First-principles data

Crystal & Space group & System & Method & Remark & Result \\
\hline
alpha-Al$_{2}$O$_{3}$ & R$\bar{3}$c, rhombohedral & substitutional niobium on the aluminum site, charge -1, spin 3/2, about C3 symmetry, nucleus: Nb with 6 O at 2.11 to 2.16 Å, part of the defect and with the most spin & PBEsol on HSE06 geometries & - & Voronoi atomic spin population ρ 2.093 electrons \\
β-Ga$_{2}$O$_{3}$ & C2/m, monoclinic & substitutional mercury on the gallium site, charge +1, spin 1, on the Ga site with 6 O at a mean 2.00 Å, about Cs symmetry, nucleus: Hg with 6 O at 2.09 to 2.20 Å, part of the defect and with the most spin & PBEsol on HSE06 geometries & - & Voronoi atomic spin population ρ 0.412 electrons \\
diamond cubic Si & Fd$\bar{3}$m, cubic & sulfur–hydrogen complex (S$_{\mathrm{Si}}$–H$_{\mathrm{i}}$), charge 0, spin 1/2, about C3v symmetry, nucleus: Si with 4 Si at 2.36 to 2.37 Å, 5.91 Å from the atom with the most spin, mean of 6 alike & PBEsol on HSE06 geometries & the cell is far too small for this state & Voronoi atomic spin population ρ 0.009 electrons \\
hexagonal La2O3 & P-3m1 & Mn on La's site, charge +2, spin 1, about C3v symmetry, nucleus: La with 7 O at 2.32 to 2.85 Å, 3.43 Å from the atom with the most spin, mean of 3 alike & PBEsol on HSE06 geometries & - & Voronoi atomic spin population ρ 0.007 electrons \\
zincblende GaP & F$\bar{4}$3m, cubic & nitrogen–vacancy complex (N$_{\mathrm{P}}$–V$_{\mathrm{Ga}}$), charge -1, spin 1, about C3v symmetry, nucleus: Ga with 4 P at 2.34 to 2.37 Å, 2.34 Å from the atom with the most spin, mean of 3 alike & HSE06 & - & Voronoi atomic spin population ρ 0.006 electrons; local s-channel spin population (PAW-sphere projection) -0.003 electrons; net p-electron spin within the atom's projector augmented-wave sphere -0.002 electrons; d-orbital spin population in the atom's PAW sphere 0.007 electrons \\
C-type Y$_{2}$O$_{3}$ & - & fluorine–vacancy complex (F$_{\mathrm{O}}$–V$_{\mathrm{Y}}$), charge -1, spin 1/2, on the Y site with 6 O at a mean 2.28 Å, about C1 symmetry, nucleus: F with 3 Y at 2.26 to 2.41 Å, part of the defect, 5.05 Å from the atom with the most spin & PBEsol on HSE06 geometries & this charge is never the stable one & Voronoi atomic spin population ρ 0.000 electrons \\
4H-SiC & P63mc & Cl on C's site next to P on Si's site, 4H polytype, charge +1, spin 1/2, on the hexagonal site of C and the hexagonal site of Si, about Cs symmetry, nucleus: Si with 4 C at 1.89 to 1.90 Å, 2.65 Å from the atom with the most spin & PBEsol on HSE06 geometries & - & Voronoi atomic spin population ρ 0.046 electrons \\
diamond-cubic Ge & Fd-3m & Al on Ge's site next to S on Ge's site, at the measured lattice, charge 0, spin 1/2, about C3v symmetry, nucleus: Ge with 4 Ge at 2.45 Å, 3.92 Å from the atom with the most spin, mean of 6 alike & HSE06 & the cell is far too small for this state; sensitive to the k-mesh & Voronoi atomic spin population ρ 0.016 electrons; local s-channel spin population (PAW-sphere projection) 0.005 electrons; net p-electron spin within the atom's projector augmented-wave sphere 0.003 electrons; d-orbital spin population in the atom's PAW sphere 0.001 electrons \\
monoclinic ZrO2 & P21/c & Cl on O's site next to Ta on Zr's site, charge -1, spin 1/2, on the O site with 3 Zr at a mean 2.09 Å, about C1 symmetry, nucleus: Ta with 6 O at 2.09 to 2.32 Å and 1 Cl at 2.39 Å, part of the defect and with the most spin & PBEsol on HSE06 geometries & this charge is never the stable one & Voronoi atomic spin population ρ 0.521 electrons \\
α-quartz SiO$_{2}$ & - & zirconium–zirconium complex (Zr$_{\mathrm{Si}}$–Zr$_{\mathrm{Si}}$), charge +1, spin 1/2, about C1 symmetry, nucleus: Zr with 4 O at 1.91 to 2.10 Å, part of the defect, 2.1 Å from the atom with the most spin & DD-PBE0 on HSE06 geometries & - & Voronoi atomic spin population ρ -0.004 electrons \\
ferroelectric orthorhombic HfO$_{2}$ & - & silicon–yttrium complex (Si$_{\mathrm{Hf}}$–Y$_{\mathrm{Hf}}$), charge 0, spin 1/2, about C1 symmetry, nucleus: Hf with 7 O at 1.99 to 2.24 Å, 1.99 Å from the atom with the most spin & r²SCAN on HSE06 geometries & a lower, rearranged state exists; the electron may be partly the host's own & Voronoi atomic spin population ρ -0.013 electrons \\
HfSiO$_{4}$ & I4$_{1}$/amd, tetragonal & lanthanum–vacancy complex (La$_{\mathrm{Hf}}$–V$_{\mathrm{O}}$), charge 0, spin 1/2, about Cs symmetry, nucleus: La with 7 O at 2.30 to 2.46 Å, part of the defect, 3.57 Å from the atom with the most spin & DD-PBE0 on HSE06 geometries & this charge is never the stable one & Voronoi atomic spin population ρ 0.078 electrons \\
wurtzite GaN & P6$_{3}$mc, hexagonal & substitutional molybdenum on the gallium site, charge +2, spin 1/2, about Cs symmetry, nucleus: Mo with 4 N at 1.90 to 1.93 Å, part of the defect and with the most spin & PBEsol on HSE06 geometries & - & Voronoi atomic spin population ρ 0.685 electrons \\
wurtzite AlN & P63mc & Sc on Al's site next to a vacancy of N, charge 0, spin 1/2, about Cs symmetry, nucleus: Al with 4 N at 1.86 to 1.90 Å, 3.26 Å from the atom with the most spin, mean of 2 alike & r²SCAN on HSE06 geometries & - & Voronoi atomic spin population ρ 0.003 electrons \\
zinc-blende GaAs & F-43m & Hf on Ga's site, charge 0, spin 1/2, about D2 symmetry, nucleus: Ga with 4 As at 2.44 to 2.46 Å, 4.06 Å from the atom with the most spin, mean of 4 alike & HSE06 & - & Voronoi atomic spin population ρ 0.003 electrons; local s-channel spin population (PAW-sphere projection) 0.001 electrons \\
rutile TiO$_{2}$ & P4$_{2}$/mnm, tetragonal & substitutional chromium on the titanium site, charge 0, spin 1, about C2 symmetry, nucleus: Ti with 6 O at 1.92 to 2.05 Å, 3.52 Å from the atom with the most spin, mean of 4 alike & DD-PBE0 on HSE06 geometries & - & Voronoi atomic spin population ρ 0.009 electrons \\
quartz-type GeO$_{2}$ & - & fluorine–hydrogen complex (F$_{\mathrm{O}}$–H$_{\mathrm{i}}$), charge +1, spin 1/2, about C1 symmetry, nucleus: F with 1 Ge at 1.72 Å, part of the defect, 3.08 Å from the atom with the most spin & PBEsol on HSE06 geometries & this charge is never the stable one & Voronoi atomic spin population ρ 0.001 electrons \\
bixbyite In$_{2}$O$_{3}$ & - & substitutional bismuth on the indium site, charge +1, spin 1/2, on the In site with 6 O at a mean 2.19 Å, about C2 symmetry, nucleus: Bi with 6 O at 2.17 to 2.25 Å, part of the defect and with the most spin & DD-PBE0 on HSE06 geometries & - & Voronoi atomic spin population ρ 0.188 electrons \\
ordered Hf$_{0.5}$Zr$_{0.5}$O$_{2}$ & Pc, monoclinic & nitrogen–tantalum complex (N$_{\mathrm{O}}$–Ta$_{\mathrm{Hf}}$), polar orthorhombic phase, Hf and Zr in alternate (001) planes, charge +1, spin 1/2, on the O site with 2 Hf and 1 Zr at a mean 2.11 Å, about C1 symmetry, nucleus: Hf with 6 O at 2.03 to 2.24 Å and 1 N at 2.25 Å, 2.25 Å from the atom with the most spin & PBEsol on HSE06 geometries & this charge is never the stable one & Voronoi atomic spin population ρ -0.005 electrons \\
zincblende InP & F$\bar{4}$3m, cubic & substitutional sodium on the indium site, charge -1, spin 1/2, about C3v symmetry, nucleus: In with 4 P at 2.50 to 2.58 Å, 5.17 Å from the atom with the most spin, mean of 6 alike & HSE06 & - & Voronoi atomic spin population ρ -0.001 electrons \\
C & Fd$\bar{3}$m, cubic & sulfur–hydrogen complex (S$_{\mathrm{C}}$–H$_{\mathrm{i}}$), charge 0, spin 1/2, about Cs symmetry, nucleus: C with 3 C at 1.51 to 1.54 Å and 1 S at 1.78 Å, 1.78 Å from the atom with the most spin & r²SCAN on HSE06 geometries & - & Voronoi atomic spin population ρ 0.085 electrons \\
Si$_{2}$N$_{2}$O & Cmc2$_{1}$, orthorhombic & substitutional manganese on the silicon site, charge -2, spin 5/2, about C1 symmetry, nucleus: Mn with 1 O at 1.92 Å and 3 N at 1.99 to 2.02 Å, part of the defect and with the most spin & PBEsol on HSE06 geometries & - & Voronoi atomic spin population ρ 4.348 electrons \\
tetragonal SrTiO$_{3}$ & I4/mcm, tetragonal & substitutional osmium on the titanium site, charge +2, spin 1, about C1 symmetry, nucleus: O with 1 Os at 1.88 Å, 1 Ti at 2.12 Å and 2 Sr at 2.71 to 2.79 Å, 1.88 Å from the atom with the most spin, mean of 2 alike & r²SCAN on HSE06 geometries & some of the distortion may be the host's own & Voronoi atomic spin population ρ 0.094 electrons \\
ZrSiO$_{4}$ & I4$_{1}$/amd, tetragonal & phosphorus–hydrogen complex (P$_{\mathrm{Si}}$–H$_{\mathrm{i}}$), charge -1, spin 1/2, about C1 symmetry, nucleus: P with 1 H at 1.38 Å and 4 O at 1.58 to 1.71 Å, part of the defect, 3.83 Å from the atom with the most spin & HSE06 & this charge is never the stable one & Voronoi atomic spin population ρ 0.007 electrons; net p-electron spin within the atom's projector augmented-wave sphere 0.003 electrons; d-orbital spin population in the atom's PAW sphere 0.003 electrons \\